First-principles data

crystal  symmetry  case  method  remark  ionization energy [eV]
(11-20) Pb4MgS2Se3 surface  R3m, No. 160  6.2 Å thick film  DFT (PBEsol)  doubtful: the cells may differ in a second way, such as a distortion that only some of them made, so their differences needn't come from the stated change  4.6
(001) Ag2SeO4 surface  Fddd, No. 70  9.4 Å thick film  DFT (PBEsol)  -  6.3
(010) Tl2NaKO2 surface  Cm, No. 8  3.5 Å thick film  r2SCAN+D3(BJ)-ATM  -  3.5
BaVAsO6  P312  (11-20) surface, 7.5 Å film  SCAN  -  7.3
(110) Pb3Se2Te surface  P2/m, No. 10  11.4 Å thick film  SCAN  -  4.8
AsP  -  nanosheet  DFT-LDA  -  5.8
(100) Al2BP3 surface  Imm2, No. 44  9.0 Å thick film  mTASK  -  5.8
(010) CdMgSSe surface  Pmc2_1, No. 26  14.4 Å thick film  mTASK  -  6.4